With HSE06 on r2SCAN geometries, we obtain for a Ga atom (neighbours O at 1.83, 1.85, 1.85 and 1.88 Å; nearest metal Ga at 2.81 Å; 2.61 Å from the defect) at interstitial H (charge 0; as H on metal; nearest metals Zn at 1.8 Å, Ga at 2.4 Å, Ga at 2.6 Å, Ga at 3.1 Å and Ga at 3.3 Å) in amorphous phase of In-Ga-Zn-O with 1:3:2 cation stoichiometry (remark: a learned potential made the glass; this form is never the stable one in HSE06) an integrated s spin density within the atom's PAW sphere of -0.001 electrons, a n_p↑ − n_p↓ within the atomic PAW sphere of -0.002 electrons and a d-orbital spin population in the atom's PAW sphere of 0.000 electrons.
Calculations on a complex of an O monovacancy and a F dopant on an O site in α-aluminum oxide (lowest-energy configuration for each charge state) with r2SCAN (remark: not checked against measurements) yield a lowest principal value of the defect elastic dipole, q = +1, Fermi energy at the valence-band maximum (expansion positive) of -4.4 eV, a middle of the three eigenvalues of the elastic dipole P, charge state q = +1, Fermi level pinned at the VBM, P > 0 for expansion of 0.0 eV and a most positive principal value of the elastic dipole tensor for charge state +1, Fermi level pinned at the VBM (positive for an expansive defect) of 6.9 eV.
With r2SCAN, we obtain for a complex of H in an interstitial position and a Ca monovacancy in alpha-calcium fluoride (lowest-energy configuration for each charge state) (remark: not checked against measurements) a relaxation volume in charge state 0 of 3.7 Å3.
With rev-vdW-DF2, we obtain for the band of the Si-H stretch of SiH2 bonded to two Ge (the lower in wavenumber of 2 such; one mode per cell) at the reacting site before the step Cl* + H* → HCl(g) (with both atoms from the first of two neighbouring top atoms that aren't dimerised (SiH-Cl and SiH-H); each site atom also has an outer H) on otherwise H-covered Ge(001)-2×1, with its top layer of Si (2.6 nm² cell) an average length of the stretching bonds of 1.505 Å.